[SevenNet-0 (machine-learned potential)] Si₂GeO₆ (C2, #5), +1.5% biaxial strain parallel to (001): E_strained − E_unstrained = 1.286 meV atom⁻¹, average in-plane normal stress (+ tensile, − compressive) = 1.005 GPa
[MACE-MPA-0+D3(BJ) (machine-learned potential)] ordered Ga₀.₅Al₀.₅N (P3m1, #156), -0.75% biaxial strain parallel to (0001): E_strained − E_unstrained = 1.667 meV atom⁻¹, average in-plane normal stress (+ tensile, − compressive) = -3.326 GPa
[DFT (PBEsol)] ordered Ga₀.₇₅Al₀.₂₅N (P3m1, #156), +2% [0001] uniaxial strain, lateral dimensions fixed: E_strained − E_unstrained = 4.913 meV atom⁻¹, σ_uniaxial (tensile > 0) = 7.376 GPa
[DFT (PBEsol)] Hf2ZrNbO8 (Pmm2), -1% biaxial strain in the (001) plane: E_strained − E_unstrained = 4.383 meV atom⁻¹, average in-plane normal stress (+ tensile, − compressive) = -6.257 GPa
[PET-OMAD-S (machine-learned potential)] Cs₄PbCl₆ (R3̄c, #167), -2.4% biaxial strain parallel to (112̄0), zero out-of-plane strain: E_strained − E_unstrained = 4.894 meV atom⁻¹, average in-plane normal stress (+ tensile, − compressive) = -0.957 GPa
[DFT (PBEsol)] Na₂CaNI (P4/mmm, #123), uniaxial [100] strain of +3% (remark: doubtful: it includes the strain energy of another functional's geometry): E_strained − E_unstrained = 6.060 meV atom⁻¹
[GFN1-xTB (tight binding)] In₂GaN₃ (P3m1, #156), -3% biaxial strain parallel to (0001): E_strained − E_unstrained = 13.99 meV atom⁻¹, average in-plane normal stress (+ tensile, − compressive) = -4.861 GPa
[SevenNet-l3i5 (machine-learned potential)] iron palladium (FePd) (P6₃/mmc, #194), +1% biaxial strain parallel to (0001): E_strained − E_unstrained = 1.819 meV atom⁻¹, average in-plane normal stress (+ tensile, − compressive) = 2.034 GPa
[rigid-ion Morse (force field)] ordered Mg₀.₅Zn₀.₅O (P4/mmm, #123), -1.5% biaxial strain parallel to (100): E_strained − E_unstrained = 4.860 meV atom⁻¹, average in-plane normal stress (+ tensile, − compressive) = -5.704 GPa
[DFT (PBE)] cubic lanthanum aluminate (Pm3̄m, #221), uniaxial [110] strain of +1.5%: E_strained − E_unstrained = 2.399 meV atom⁻¹, σ_uniaxial (tensile > 0) = 4.712 GPa
[PET-OMat-S (machine-learned potential)] M'-yttrium tantalate (P2/c, #13), uniaxial [010] strain of -1%: E_strained − E_unstrained = 0.408 meV atom⁻¹, σ_uniaxial (tensile > 0) = -1.093 GPa
[DFT (PBEsol)] CsCNS (Pnma), +0.5% biaxial strain in the (001) plane: E_strained − E_unstrained = 0.014 meV atom⁻¹, average in-plane normal stress (+ tensile, − compressive) = 0.102 GPa